First-principles data

LiMg6MnO8 (space group P4/mmm) was studied in rev-vdW-DF2, where its density of states within about 0.4 eV of the Fermi level equals 0.050 states/eV per atom and its largest spin moment on one atom equals 3.602 μB.